DFT results

Formula  Case  Theory  Remark  Direct non-radiative multiphonon capture cross-section for electrons at 300 K, defect initially in charge state -2 [cm²]
diamond-cubic Ge  (Bi_Ge–V_Ge) defect complex, net spin 1 μB at charge -2 and 0 μB at charge -3  r2SCAN + one-dimensional multiphonon theory with HSE06 coupling  depends on the cell's size; one charge would lose its carrier to a band; other routes probably dominate; such values missed their lab check badly, and real capture can be far faster  3.6e-19